Q: What does optB88-vdW give for a Te substitutional on As (TeAs) in BaLi4As2 (R-3m) (1 in 14) (remark: doubtful: it includes the strain energy of another functional's geometry)?
A: The substitution energy is -0.14 eV.

Task: estimate the HSE06+D3 result for a 2D form of ZrHfSSe3 (Cm) (1 layer).
Answer: calculated smallest direct gap 1.380 eV

Q: What does r²SCAN-L give for a (100) slab of Ga3CuBa (I4mm) (8.8 Å film)?
A: The work function is 3.29 eV.

Task: estimate the DFT-HSE06 result for a Br substitutional on Te (BrTe) (site 3 of 3) in a sheet of Zr2HfSe3Te3 (1 in 9) (remark: doubtful).
Answer: density of states within about 0.4 eV of the Fermi level 0.207 states/eV per atom

Task: estimate the MACE-MPA-0 (machine-learned potential) result for GaNiRhMn (F-43m).
Answer: energy of formation -0.40 eV/atom

Task: estimate the HSE12+SOC result for TiNbSe (P4/nmm).
Answer: calculated band gap 0.00 eV

Q: What does GW (G0W0@HSE06) give for a Sb substitutional on P (SbP) (site 3 of 5) in Al5GaP5As (Pm) (1 in 10)?
A: The calculated widest gap near the Fermi level is 1.911 eV and the calculated gap between filled and empty levels is 1.911 eV.

Q: What does DFT-r2SCAN give for a (100) slab of ZnTi5Sb2 (I4/mcm) (10.4 Å film)?
A: The calculated band gap is 0.00 eV.